Compound, Space group, System, Theory, Volume per atom [A^3/atom]
Cs2FeBrF6, I4/mmm, uniaxial strain ε = -1.2% along [110], DFT (PBEsol), 19.7